DFT-r2SCAN gives LaScNi4Ga2 in P-6m2 an elastic modulus c11 of 192 GPa, an elastic modulus c12 of 94.4 GPa, an elastic modulus c13 of 61.4 GPa, an elastic modulus c33 of 133 GPa and an elastic modulus c44 of 22.5 GPa. DFT-r2SCAN gives Ca2Pt2Sn in Immm a closest Pt–Pt contact distance of 2.68 Å, a minimum platinum–tin bond distance d_min of 2.70 Å and a minimum calcium–platinum bond distance d_min of 3.07 Å. DFT-r2SCAN predicts that Y3Ni7As4 in C2/m has a CIELAB lightness L* of 74, a CIELAB a* of 0.00, a yellowness (b*) of 2 and a CIE 1976 a,b chroma of 2. DFT-r2SCAN predicts that Co2Pt9Zn in P4/mmm has a relative change in magnetic moment per unit volumetric strain, (dM/M)/(dV/V) of 0.70 and a hydrostatic bulk modulus of 240 GPa.